DFT results

Within r2SCAN+rVV10, NiPdSi2 (space group P4mm) is found to have a mean density of states in a window of roughly ±0.4 eV centred on EF of 0.275 states/eV per atom and a mixing energy relative to NiSi and PdSi in the Pmmn structure of 50.89 meV/atom. Within BEEF-vdW, Cd incorporated on the Zn sublattice (CdZn) in Ni2RhSc4Zn (space group R-3m) (1 in 4) is found to have a mean density of states in a window of roughly ±0.4 eV centred on EF of 0.736 states/eV per atom. Within optPBE-vdW, the (11-20) surface of Rh2Co3 (space group R-3m) (10.3 Å film) is found to have a work function of 4.68 eV. CoIn6 (space group P4/mmm) was studied in LDA, where its mean density of states in a window of roughly ±0.4 eV centred on EF equals 0.621 states/eV per atom. Within PET-OMat-S (machine-learned potential), AlRu4Ta3 (space group P4/mmm) is found to have an average volume per atom of 15.4 Å^3/atom. Within r2SCAN, the (010) face of CMn2ScSi2Y (space group Cm) (7.4 Å film) is found to have a magnetic moment of 0.73 Bohr magnetons per atom. Within HSE06, the (11-20) face of ordered Ga0.5Al0.5As0.5Sb0.5 (space group R3m) (10.4 Å film) is found to have an EA of 4.07 eV. Within WC, Sb incorporated on the Te sublattice (SbTe) in a sheet of I6Li2Te (1 in 7) is found to have an ionization potential (IP) of 6.06 eV.